[SCAN] SbNbS4 (P-6m2), Ge dopant on a Sb site (Ge_Sb), 25% Ge substitution: density of electronic states g(E) within roughly 0.4 eV on either side of the Fermi level = 0.552 states/eV per atom
[PET-OMat-S (machine-learned potential)] BiSb3Te6 (Cm), neutral vacant Te site (Va_Te) (site 4 of 6), 30-atom cell, chemical potentials of the pure elements (remark: doubtful: it includes the strain energy of another functional's geometry): energy of formation = 0.89 eV
[DFT-LDA] Zn4Te3Se (Amm2): hole effective mass (harmonic mean over directions) = 0.189 m_e
[HSE06@PBE] In4AlP3As2 (Cm), (0 1 0) surface, film thickness 4.2 Å: ionization potential (IP) = 5.78 eV